DFT results

At the DFT (r2SCAN) level, RbKH2 [R-3m] shows a calculated bandgap of 3.5 eV.

According to DFT (r2SCAN), BaPdH₂ [P4/mmm, tetragonal] has a net magnetic moment μ of 0.0 μ_B/atom.

At the Boltzmann equation in r2SCAN level, LaAuO3 [Pnma] (temperature: 300) shows a lattice thermal conductivity (κxx + κyy + κzz)/3 at 300 K (r2SCAN, BTE) of 4.13 W/m-K.

According to DFT-PBEsol, Zr5Pb3Po [P63/mcm] has a formation energy from the elements of -0.3 eV atom⁻¹.

At the DFT (r2SCAN) level, HfBr₂ [P-3m1, trigonal] (wavelength: 633, thickness: 10) shows an α_sol (flat surface) of 51 %, a daylight transmission through a film of thickness 10 nm of 85 % and a width of the photon-energy range with indefinite permittivity of 1.32 eV.

At the DFT (r2SCAN) level, Sb₂O₂BrCl [P-1, triclinic] shows a formation energy from the elements of -1.2 eV atom⁻¹.

At the r2SCAN+rVV10 level, Cd₃I₅Br [Pmmn, orthorhombic] shows a formation energy from the elements of -0.7 eV atom⁻¹.

According to DFT (r2SCAN), NbFeP [Pnma, orthorhombic] has an RMS Fermi velocity vF,rms of 2.51 10⁵ m/s.

At the r2SCAN+rVV10 level, LiCaLaSe₃ [Imm2, orthorhombic] (remark: without LO-TO splitting) shows a highest-frequency Γ mode without LO–TO splitting of 208 cm⁻¹.

At the DFT-PBEsol level, Mo₄PdP₅ [P6₃/mmc, hexagonal] shows a net magnetic moment μ of 0.0 μ_B/atom.

At the r2SCAN+rVV10 level, Zr3Te2 [I4/mmm] shows an α_sol (flat surface) of 59 %, a localised surface plasmon Q factor (−ε1/ε2) for 633 nm light of 0.00, a R at 633 nm of 36 %, a visible light transmission (VLT) at 10 nm film thickness of 35 %, a polarization contrast in reflectance at 633 nm of 0 points and an imaginary part of the interband dielectric function averaged over 800–2500 nm of 12.2.

At the optB86b-vdW level, HfH₂Br₂ [P-3m1, trigonal] shows a calculated bandgap of 1.2 eV.

At the hybrid DFT (HSE06) level, HoAl₃(BO₃)₄ [R32, rhombohedral] (remark: 4f levels left out) shows a calculated smallest direct band-gap energy Eg,dir of 7.59 eV.

According to DFT-PBEsol, K₂LiPb₆ [P-3m1, trigonal] has a logarithmically averaged phonon energy ħω_log of 5.7 meV, an intrinsic London penetration depth of 70 nm, an intrinsic coherence length ξ0 of 848 nm and a λep⟨(ħω)²⟩ of 37 meV².

According to DFT-PBEsol, Sr₂Hg₂I [P6₃/mmc, hexagonal] has a net magnetic moment μ of 0.0 μ_B/atom.

According to DFT (r2SCAN), VMnCo3Sn [C2/m] has a mass density of 8.62 g/cm³, a decomposition energy ΔEd (compound minus competing phases) of 12 meV atom⁻¹, an atomisation energy per atom of 4.37 eV atom⁻¹ and a DOS at EF of 0.27 per eV per atom.